{"formula": "an O vacancy with added F near the interface of amorphous SiO2 on amorphous InGaZnO4 (model 2)", "case": "5.7 Å into the amorphous SiO2 from interface 2", "xc": "HSE06", "remark": "one site in one model; not checked against measurements", "binding energy Eb referenced to an isolated F atom, positive for a bound state, with the defect charge unchanged at +1 [eV]": 6.90, "binding energy Eb referenced to an isolated F atom, positive for a bound state, with the defect charge unchanged at 0 [eV]": 5.39, "dissociation energy for release of a free F atom, EF = E_VBM of a-InGaZnO4 [eV]": 4.09, "energy gain on capture of a free F atom (positive if bound), Fermi level at the centre of the a-InGaZnO4 gap [eV]": 5.41, "binding energy of F relative to a free F atom (positive if bound), Fermi level at the CBM of amorphous InGaZnO4 [eV]": 6.61}
{"formula": "oxygen vacancy with incorporated fluorine near the interface between amorphous HfO2 and the amorphous In3GaZn2O8 beneath it", "case": "0.8 Å deep in a-HfO2, measured from interface 1", "xc": "HSE06", "remark": "one site in one model; the defect moves or rebonds away from this site; a lower structure may be missing; not checked against measurements", "dissociation energy for release of a free F atom, EF = E_VBM of a-In3GaZn2O8 [eV]": 2.24, "energy gain on capture of a free F atom (positive if bound), Fermi level at the centre of the a-In3GaZn2O8 gap [eV]": 3.37, "binding energy of F relative to a free F atom (positive if bound), Fermi level at the CBM of amorphous In3GaZn2O8 [eV]": 4.51}
{"formula": "oxygen vacancy with incorporated fluorine near the interface between amorphous Al2O3 and the amorphous InGaZnO4 beneath it", "case": "0.7 Å deep in a-InGaZnO4, measured from interface 2", "xc": "HISS", "remark": "one site in one model; not checked against measurements", "binding energy Eb referenced to an isolated F atom, positive for a bound state, with the defect charge unchanged at +1 [eV]": 7.62}
{"formula": "threefold-coordinated Ge defect (bonded to three Ge) to which F is added, near the interface of SiO2 on (001)-oriented Ge", "case": "in the germanium, 0.7 Å away from interface 1", "xc": "HISS", "remark": "one site in one model; the site was built around H, so may be tight; a lower structure may be missing; not checked against measurements", "binding energy Eb referenced to an isolated F atom, positive for a bound state, with the defect charge unchanged at 0 [eV]": 4.64, "F binding energy with respect to the isolated atom, Fermi energy at the valence-band edge of Ge (positive if binding is favourable) [eV]": 4.64, "binding energy relative to an isolated F atom with the Fermi level at Ge midgap (positive = bound) [eV]": 4.40, "E_bind (isolated F atom reference, EF = E_CBM(Ge), > 0 if bound) [eV]": 3.94}
{"formula": "oxygen vacancy with incorporated fluorine near the interface between amorphous HfO2 and the amorphous InGa3Zn2O8 beneath it", "case": "2.5 Å deep in a-InGa3Zn2O8, measured from interface 1", "xc": "HSE06", "remark": "one site in one model; not checked against measurements", "binding energy Eb referenced to an isolated F atom, positive for a bound state, with the defect charge unchanged at +1 [eV]": 5.38, "binding energy of F relative to a free F atom (positive if bound), Fermi level at the CBM of amorphous InGa3Zn2O8 [eV]": 4.84}
{"formula": "an O vacancy with added F near the interface of amorphous HfO2 on amorphous SiO2", "case": "0.3 Å into the amorphous HfO2 from interface 1", "xc": "HSE06", "remark": "one site in one model; not checked against measurements", "binding energy Eb referenced to an isolated F atom, positive for a bound state, with the defect charge unchanged at 0 [eV]": 4.28, "binding energy of F relative to a free F atom (positive if bound), Fermi level at the CBM of amorphous HfO2 [eV]": 7.39}
{"formula": "threefold-coordinated Ge defect (bonded to three Ge) to which F is added, near the interface of Al2O3 on (001)-oriented Ge", "case": "top interface Al2O3/Ge(001), no. 1, 0.3 Å on the Ge side", "xc": "r2SCAN", "remark": "one site in one model; includes a wider rearrangement of the stack; the site was built around H, so may be tight; a lower structure may be missing; the passivant also bonds to other atoms; not checked against measurements", "F binding energy with respect to the isolated atom, Fermi energy at the valence-band edge of Ge (positive if binding is favourable) [eV]": 4.08, "binding energy relative to an isolated F atom with the Fermi level at Ge midgap (positive = bound) [eV]": 4.21, "E_bind (isolated F atom reference, EF = E_CBM(Ge), > 0 if bound) [eV]": 4.35}
{"formula": "Si dangling bond (backed by three O) with added F near the interface of SiO2 on Si(001) (model 4)", "case": "3.8 Å deep in a-SiO2, measured from interface 1", "xc": "HSE06", "remark": "one site in one model; the site was built around H, so may be tight; a lower structure may be missing; not checked against measurements", "binding energy Eb referenced to an isolated F atom, positive for a bound state, with the defect charge unchanged at 0 [eV]": 6.93, "F binding energy with respect to the isolated atom, Fermi energy at the valence-band edge of Si (positive if binding is favourable) [eV]": 5.67, "binding energy relative to an isolated F atom with the Fermi level at Si midgap (positive = bound) [eV]": 6.23, "E_bind (isolated F atom reference, EF = E_CBM(Si), > 0 if bound) [eV]": 6.79}
{"formula": "oxygen vacancy with incorporated fluorine near the interface between amorphous Al2O3 and the amorphous InGaZn4O7 beneath it", "case": "0.2 Å deep in a-Al2O3, measured from interface 1", "xc": "HISS", "remark": "one site in one model; not checked against measurements", "binding energy of F relative to a free F atom (positive if bound), Fermi level at the CBM of amorphous InGaZn4O7 [eV]": 5.88}
{"formula": "threefold-coordinated Si defect (bonded to three Si) to which F is added, near the interface of HfO2 on (001)-oriented Si", "case": "at a depth of 0.7 Å in Si, measured from interface 2 between its lower (001) face and HfO2", "xc": "r2SCAN", "remark": "one site in one model; the site was built around H, so may be tight; a lower structure may be missing; the passivant also bonds to other atoms; not checked against measurements", "binding energy Eb referenced to an isolated F atom, positive for a bound state, with the defect charge unchanged at 0 [eV]": 6.16, "F binding energy with respect to the isolated atom, Fermi energy at the valence-band edge of Si (positive if binding is favourable) [eV]": 6.02, "binding energy relative to an isolated F atom with the Fermi level at Si midgap (positive = bound) [eV]": 5.64, "E_bind (isolated F atom reference, EF = E_CBM(Si), > 0 if bound) [eV]": 5.26}
{"formula": "Ga dangling bond (backed by three As) with added F near the interface of Al2O3 on In0.5Ga0.5As(110)", "case": "1.1 Å into the In0.5Ga0.5As from interface 1, its upper (110) face against Al2O3", "xc": "HISS", "remark": "one site in one model; the site was built around H, so may be tight; a lower structure may be missing; the passivant also bonds to other atoms; not checked against measurements", "binding energy Eb referenced to an isolated F atom, positive for a bound state, with the defect charge unchanged at 0 [eV]": 6.01, "Eb vs. free F atom (EF = EV of In0.5Ga0.5As, positive when bound) [eV]": 4.83, "Eb vs. free F atom (EF = Ev + Eg/2 in In0.5Ga0.5As, > 0 if bound) [eV]": 5.25, "BE w.r.t. free F atom (positive = bound, EF at In0.5Ga0.5As CB edge) [eV]": 5.67}
{"formula": "an O vacancy with added F near the interface of amorphous HfO2 on amorphous InGaZnO4", "case": "6.3 Å into the amorphous InGaZnO4 from interface 1", "xc": "r2SCAN", "remark": "one site in one model; a nearby site is lower; a lower state of another sort isn't counted; a lower structure may be missing; not checked against measurements", "dissociation energy for release of a free F atom, EF = E_VBM of a-InGaZnO4 [eV]": 3.81, "energy gain on capture of a free F atom (positive if bound), Fermi level at the centre of the a-InGaZnO4 gap [eV]": 4.57, "binding energy of F relative to a free F atom (positive if bound), Fermi level at the CBM of amorphous InGaZnO4 [eV]": 5.32}